First-principles data

At the r²SCAN+SOC level, the Sc-Fe-Cu compound Sc5Fe2Cu in I4/mcm shows an orbital moment per Fe atom (M ∥ c) of 0.044 Bohr magnetons and a Fe orbital magnetic moment (spin quantization axis along a) of 0.046 Bohr magnetons.
At the r2SCAN level, CoMnCr4S8 (cobalt manganese chromium sulfide) in F-43m shows a Curie point Tc of 185 K, a mean-field transition temperature TMF of 269 K, a θCW of -55 K, a bandwidth of the spin-wave dispersion of 80 meV, a spin-wave stiffness coefficient of 97 meV Å² and a micromagnetic exchange stiffness of 2.2 pJ/m.
According to HSE06+SOC, InBa2SbS5 in Cmc2_1 has a thermopower S (undoped, b direction, 900 K) of 3 μV K⁻¹.
At the HSE06+SOC level, mobile holes (h⁺) in La2ScInO6 (lanthanum scandium indium oxide) in P2_1/c shows a S (300 K, doping 1e+21 cm⁻³) of 95 μV K⁻¹.
At the r²SCAN+rVV10 with HSE06 band edges level, N vacancy in hexagonal antiperovskite Ba3SbN in P63/mmc (in the growth that favours it most) (remark: further charges may be stable) shows a formation energy (EF = Eg/2) of -0.61 eV.
At the r2SCAN level, the La-Ir-Cu-Ga compound LaIrCuGa2 in P4/nmm shows a main component Vzz of the EFG tensor at Ir of 22.0 ×10²¹ V/m² and an asymmetry parameter of the electric field gradient at Ir of 0.00.
According to r2SCAN, the Ba-Mg-Ag-Au compound BaMg4Ag2Au in R-3m has a main component Vzz of the EFG tensor at Au of 7.80 ×10²¹ V/m², an asymmetry parameter of the electric field gradient at Au of 0.00, a magnitude of CQ(Au) of 103 MHz and a highest ν_NQR(Au) of 51.6 MHz.
At the r²SCAN+U+rVV10 level, KHg2MnCl8 in P-1 shows a magnitude of CQ(Hg) of 169 MHz, a highest ν_NQR(Hg) of 87.7 MHz, a main component Vzz of the EFG tensor at Mn of -0.95 ×10²¹ V/m², an asymmetry parameter of the electric field gradient at Mn of 0.96, a magnitude of CQ(Mn) of 7.59 MHz and a highest ν_NQR(Mn) of 2.02 MHz.
At the r²SCAN+rVV10 level, Cu(O2)F2 in C2/m shows a μ_0M_s of 0.18 T.
According to r2SCAN, RbBiMnTe3 in P21/m has a mean-field transition temperature TMF of 452 K, a bandwidth of the spin-wave dispersion of 35 meV, a maximum magnon velocity v_max of 8.3 km/s and a magnon velocity (minimum) of 1.5 km/s.
At the r²SCAN+rVV10 level, IrBa6S2I3 in C2/m shows a centroid of the occupied Ba 5p PDOS (E_VBM = 0) of -14.53 eV, a centroid of the occupied Ir 5d PDOS (E_VBM = 0) of -2.15 eV and a centroid of the occupied S 3p PDOS (E_VBM = 0) of -3.85 eV.
According to r2SCAN, NiPtSn2 in P-3m1 has a main component Vzz of the EFG tensor at Pt of -23.5 ×10²¹ V/m² and an asymmetry parameter of the electric field gradient at Pt of 0.00.
According to r2SCAN, MnFeGa12 in Pm has a D(EF) of 0.40 per eV per atom.
At the r2SCAN level, NaAuP (sodium gold phosphide) in C2/m shows a magnitude of CQ(Au) of 697 MHz and a highest ν_NQR(Au) of 381 MHz.
At the r²SCAN+SOC level, the V-Mn-Ru compound V3Mn2Ru in P4/mmm shows a MAE/V of 0.27 MJ/m³ and a magnetocrystalline anisotropy energy of 0.027 meV per magnetic atom.
According to r2SCAN, Fe5Al4Si (iron aluminum silicide) in P4/mmm has a distance between the nearest iron and silicon atoms of 2.34 angstrom and a distance between the nearest iron and aluminum atoms of 2.43 angstrom.